{"compound": "orthorhombic MgAl2", "space_group": "#63", "system": "nickel-for-aluminum substitution (next to 6 Al and 6 Mg), 1 out of 24", "method": "DFT-PBE", "average DOS within approximately ±0.4 eV of the Fermi level [states/eV per atom]": 0.420}
{"compound": "monoclinic ordered Sn0.2Si0.3Ge0.5", "space_group": "#5", "system": "neutral vacancy on the silicon sublattice (site 2 of 2), cell size N_atoms = 30", "method": "DFT (LDA)", "calculated energy gap between occupied and unoccupied states [eV]": 0.000}
{"compound": "monoclinic Ge2Si2N4SO", "space_group": "#8", "method": "MACE-MPA-0 (machine-learned potential)", "volume per atom [Å³/atom]": 13.6}
{"compound": "CdZnO2", "space_group": "R3m", "method": "DFT-PBE", "volume per atom [Å³/atom]": 14.6}
{"compound": "HfO2", "system": "film, in (100) orientation,, thickness ~10 Å, S replacing the outermost O atoms", "method": "DFT-PBEsol", "average nearest-neighbor distance ⟨dNN⟩ [Å]": 2.090, "thickness excluding van der Waals radii [Å]": 10.88, "nearest-neighbour distance from a substitution site to the rest of the slab [Å]": 2.398}
{"compound": "monoclinic HfTaSe4", "space_group": "#10", "system": "two-dimensional structure, 1-layer slab", "method": "PBE+D3(BJ)", "formation energy per atom [eV/atom]": -0.92}
{"compound": "monoclinic ordered Hf0.25Zr0.25Ti0.5O2", "space_group": "#6", "method": "DFT-PBEsol", "crystal density [g/cm³]": 6.433, "average nearest-neighbor distance ⟨dNN⟩ [Å]": 1.970, "cell parameter a [Å]": 5.621, "lattice parameter b [Å]": 3.354, "lattice constant c [Å]": 7.197, "angle β between the conventional lattice vectors a and c [°]": 110.1}
{"compound": "2H-WS2", "space_group": "#194", "method": "rev-vdW-DF2", "calculated minimum direct band gap [eV]": 1.803, "experimental value": "smallest direct gap = 1.98 eV (300 K, A exciton transition energy, exciton binding not added)"}
{"compound": "rhombohedral Al4Hf3C6", "space_group": "#166", "system": "neutral oxygen at an interstitial site, cell size N_atoms = 52", "method": "DFT-r2SCAN", "average DOS within approximately ±0.4 eV of the Fermi level [states/eV per atom]": 0.122}
{"compound": "rhombohedral Zr3WTiC5", "space_group": "#160", "system": "neutral tungsten-on-zirconium antisite (site 2 of 3), pure-element reservoirs, 30-atom supercell", "method": "r2SCAN+SOC", "remark": "doubtful: it includes the strain energy of another functional's geometry", "defect formation energy [eV]": 1.80}
{"compound": "tetragonal BaCdAsF", "space_group": "#129", "system": "(100) surface, thickness t = 6.6 Å", "method": "PBE0@PBE", "E_vac − E_CBM [eV]": 2.30}
{"compound": "ordered Sc0.5Al0.5N", "system": "film, in (11-20) orientation,, t_film ≈ 8 Å, surface ∥ parent {110}_cubic, outermost Al → In", "method": "LAK", "ionization energy [eV]": 3.81}
{"compound": "In5P3As2", "space_group": "Cm", "system": "Pb substituting for In (site 3 of 3), 1 in 15", "method": "DFT-r2SCAN", "cell parameter a [Å]": 7.365, "lattice parameter b [Å]": 21.25, "lattice constant c [Å]": 4.262, "average distance from the impurity site to the 4 nearest atoms [Å]": 2.748, "per-atom volume change ΔV/V0 [%]": 1.680}
{"compound": "rhombohedral Bi2Te3", "space_group": "#166", "system": "two-dimensional structure, 1-layer slab", "method": "PBE+D3(BJ)", "E_vac − E_CBM [eV]": 4.32, "experimental value": "Bi2Te3 (R-3m): electron affinity = 5.2 eV"}
{"compound": "monoclinic Cd2P3Cl", "space_group": "#15", "system": "(001) surface, thickness t = 11.3 Å", "method": "DFT-PBE", "average nearest-neighbor distance ⟨dNN⟩ [Å]": 2.410, "slab thickness d between the centres of the outermost atoms [Å]": 10.49, "minimum atomic pair distance r_min [Å]": 2.158}
{"compound": "monoclinic ordered Ge2.5Si0.5N4", "space_group": "#6", "system": "antimony-for-germanium substitution (site 1 of 5), 1 out of 10", "method": "WC", "remark": "doubtful: it includes the strain energy of another functional's geometry", "energy of substitution [eV]": 3.51}
{"compound": "Li2NbBiO6", "space_group": "R3", "system": "neutral Li-on-Nb antisite, 40-atom cell", "method": "TPSS", "net spin magnetization integrated over the cell [μB]": 4, "maximum local spin moment [μB]": 0.567}
{"compound": "hexagonal KMg4AsO3", "space_group": "#187", "method": "DFT (LDA)", "remark": "doubtful: it includes the strain energy of another functional's geometry", "formation energy per atom [eV/atom]": -1.85}
{"compound": "rhombohedral MgInAlO4", "space_group": "#160", "system": "zinc-for-magnesium substitution, 1 out of 4", "method": "DFT (LDA)", "remark": "doubtful: it includes the strain energy of another functional's geometry", "energy of substitution [eV]": 2.36}
{"compound": "monoclinic ordered CdTe0.375Se0.625", "space_group": "#8", "method": "DFT-PBEsol", "formation energy per atom [eV/atom]": -0.47}
{"compound": "CsCl-type RbBr", "system": "(110) surface, thickness t = 8.6 Å", "method": "DFT-PBEsol", "remark": "doubtful", "average nearest-neighbor distance ⟨dNN⟩ [Å]": 3.538, "slab thickness d between the centres of the outermost atoms [Å]": 5.843, "minimum atomic pair distance r_min [Å]": 3.538}
{"compound": "cubic ordered Si0.625Ge0.375", "space_group": "#215", "method": "DFT (LDA)", "calculated band gap [eV]": 0.43}
{"compound": "Nb3SnSe8", "system": "two-dimensional structure", "method": "WC", "average DOS within approximately ±0.4 eV of the Fermi level [states/eV per atom]": 0.476}
{"compound": "monoclinic ordered Hf1.5Zr0.5CSi", "space_group": "#6", "method": "DFT-r2SCAN", "crystal density [g/cm³]": 10.29, "average nearest-neighbor distance ⟨dNN⟩ [Å]": 2.352, "cell parameter a [Å]": 5.011, "lattice parameter b [Å]": 3.403, "lattice constant c [Å]": 6.691, "angle β between the conventional lattice vectors a and c [°]": 90.13}
{"compound": "orthorhombic Ni2Si", "space_group": "#69", "method": "DFT-PBE", "average DOS within approximately ±0.4 eV of the Fermi level [states/eV per atom]": 0.472}
{"compound": "monoclinic CoPtGeSi", "space_group": "#4", "system": "(001) surface, thickness t = 11.0 Å", "method": "DFT-PBEsol", "average DOS within approximately ±0.2 eV of the Fermi level [states/eV per atom]": 0.432}
{"compound": "triclinic ordered LiAlSi0.5Ge1.5O6", "space_group": "#1", "method": "rigid-ion Morse (force field)", "transverse sound velocity vt of the polycrystalline aggregate [km s⁻¹]": 3.604, "Debye temperature ΘD from the average sound velocity [K]": 545.3}
{"compound": "monoclinic H12CrN4Cl2I", "space_group": "#12", "system": "neutral vacancy on the chlorine sublattice, pure-element reservoirs, 40-atom supercell", "method": "DFT (LDA)", "remark": "doubtful: it includes the strain energy of another functional's geometry", "defect formation energy [eV]": 3.42}
{"compound": "AuIn4", "space_group": "Ccce", "method": "DFT-PBEsol", "calculated band gap [eV]": 0.00}
{"compound": "rhombohedral PbSnTe2", "space_group": "#166", "system": "(11-20) surface, thickness t = 9.0 Å", "method": "DFT-PBEsol", "calculated band gap [eV]": 0.61}
{"compound": "triclinic ordered ZnSn0.25Ge0.25Si0.5N2", "space_group": "#1", "method": "PW91", "formation energy per atom [eV/atom]": -0.42}
{"compound": "orthorhombic Nb2CN", "space_group": "#44", "system": "chlorine-for-nitrogen substitution, 1 out of 8", "method": "DFT-r2SCAN", "remark": "doubtful", "energy of substitution [eV]": 2.18}